Simulation summary

With transition-state theory on r²SCAN+rVV10 (no better than guessing on published processes), we obtain for the initial uptake of bis(ethylcyclopentadienyl)ruthenium after the inhibitor bis(dimethylamino)dimethylsilane (100 Pa; a full layer wherever it stays) on TiN(111), with a full layer of O in the places of the next N, and H on one O in three versus methylated amorphous SiO2 (a model of SiOCH), with 2.8 Si-CH3 and 1.4 OH per nm² (precursor at 10 Pa) (remark: this method missed its lab check on sticking probabilities; first steps on ideal surfaces, not a film's selectivity; one patch of a glass that a learned potential made; the slab may have a lower form; this approach missed its lab check on selectivity; uptake on SiOCH may be too high; uptake on oxidised TiN is rough) a decimal log of the ratio of uptake rates on oxidized TiN and on SiOCH at 250 °C of 8.3 and a decimal log of the ratio of uptake rates on oxidized TiN and on SiOCH at 350 °C of 6.4.